According to GGA-PBEsol, neutral Rh_{Ir} in hexagonal Mg3Ir2RhSn3 (P-62m) (supercell of 27 atoms) has a density of electronic states g(E) within roughly 0.4 eV on either side of the Fermi level of 0.441 states/eV per atom. At the GGA-PBEsol level, neutral V_{Al} in tetragonal Co3Ga2Al (P4/mmm) (supercell of 24 atoms) shows a density of electronic states g(E) within roughly 0.4 eV on either side of the Fermi level of 0.551 states/eV per atom. According to r²SCAN+rVV10, neutral V_{Sb} (site 1 of 3) in tetragonal MgLa2Ni3Sb4 (P-4m2) (supercell of 30 atoms) has a density of electronic states g(E) within roughly 0.4 eV on either side of the Fermi level of 0.389 states/eV per atom. According to LDA, Sb substituting for Cu in L12 AuCu3 (Pm-3m) (1 in 24) has a density of electronic states g(E) within roughly 0.4 eV on either side of the Fermi level of 0.292 states/eV per atom. According to BEEF-vdW, orthorhombic NbW3C4 (Fmm2) has a density of electronic states g(E) within roughly 0.4 eV on either side of the Fermi level of 0.384 states/eV per atom. At the r²SCAN level, Co_{Ni} in cubic MgNi2 (Fd-3m) (1 of 16 replaced) shows a density of electronic states g(E) within roughly 0.4 eV on either side of the Fermi level of 0.828 states/eV per atom, a near-EF spin polarization of -26.94 % and a largest on-site spin moment of 1.774 μ_B. At the HISS level, neutral B_{i} in monoclinic Sc3InHf2N6 (Pm) (supercell of 24 atoms) shows a density of electronic states g(E) within roughly 0.4 eV on either side of the Fermi level of 0.122 states/eV per atom. At the optB88-vdW level, orthorhombic BaAl2Ge2 (Fmmm) shows a density of electronic states g(E) within roughly 0.4 eV on either side of the Fermi level of 0.242 states/eV per atom. According to GGA-PBEsol, Ga_{Al} in cubic ZrNiCuAl (F-43m) (1 of 8 replaced) has a density of electronic states g(E) within roughly 0.4 eV on either side of the Fermi level of 0.466 states/eV per atom. According to GGA-PBEsol, a neutral Au-on-Ti antisite (8-fold site) in Ti2Pd2Au2InAl (P-4m2) (32-atom cell) (remark: doubtful: the average over energy may be far from the value at the Fermi level itself, and can even change the other way) has a density of electronic states g(E) within roughly 0.4 eV on either side of the Fermi level of 0.589 states/eV per atom. At the r²SCAN+SOC level, W_{Ti} (14-fold site) in tetragonal Ti3MnRh2 (P4/mmm) (1 of 12 replaced) shows a density of electronic states g(E) within roughly 0.4 eV on either side of the Fermi level of 0.818 states/eV per atom. According to GGA-PBEsol, B_{C} in trigonal Mo2PtC (P-3m1) (1 of 9 replaced) has a density of electronic states g(E) within roughly 0.4 eV on either side of the Fermi level of 0.690 states/eV per atom. At the GGA-PBEsol level, cubic Cr3Co (Pm-3n) shows a density of electronic states g(E) within roughly 0.4 eV on either side of the Fermi level of 1.354 states/eV per atom, a near-EF spin polarization of -2.07 % and a largest on-site spin moment of 0.686 μ_B. At the HSE level, Y_{Sc} in hexagonal ScRh3B4 (P63/m) (1 of 4 replaced) shows a density of electronic states g(E) within roughly 0.4 eV on either side of the Fermi level of 0.130 states/eV per atom. At the r²SCAN+rVV10+SOC level, hexagonal LaRh6Ge3As (P-6m2) shows a density of electronic states g(E) within roughly 0.4 eV on either side of the Fermi level of 0.376 states/eV per atom. According to vdW-DF2, CoNi4 (C2/m) has a density of electronic states g(E) within roughly 0.4 eV on either side of the Fermi level of 1.521 states/eV per atom, a near-EF spin polarization of -65.37 % and a largest on-site spin moment of 1.706 μ_B.